Simulation summary

compound	symmetry	theory	remark	formation energy [eV per atom]
BaMn2SbAs	I4mm, no. 107	r2SCAN	not the ground state; doubtful: it relaxed to a cell whose proportions differ from the given one's by over 8%	-0.7
SrIrZn2	R3m	r2SCAN	-	-0.3
InGa4Sb5	R3m, no. 160	PET-MAD-S 1.6+D3(BJ) (machine-learned potential)	-	-0.2
Be2GeTiP4	I-4, no. 82	LAK	doubtful: it includes the strain energy of another functional's geometry	-0.4